First-principles data

rVV10 predicts that RuHfI2Br4 (C2/m, #12) (remark: doubtful: the cell and its end members may not have kept one structure) has a ΔH_mix relative to HfRuI6 (P-31m) and HfRuBr6 (P-31m) of 2.362 meV atom⁻¹.